Computed values

We ran r2SCAN+rVV10 on the BiBa2 (001) surface (space group I4/mmm) and found that its surface energy is 0.43 J/m2.